Calculated properties

formula, case, functional, remark, Bader charge of Hf (ground state) [e], "Bader charge of Hf (with the core hole, counting its charge) [e]"
clean m-HfO2(001), "surface Hf atom (bonded to 4 O, and to N of the adsorbate; 0.8 Å below the adsorbate-free surface's top heavy atom) beside intact adsorbed pyridine, coverage 0.95 per nm²", r2SCAN on r2SCAN+rVV10 geometries, "the surface is metastable, as it has a lower form; a bond of the surface opens", 2.54, 2.69